At the DFT (r2SCAN) level, HfZrCoRh (F-43m, no. 216) shows a formation energy of -0.58 eV atom⁻¹.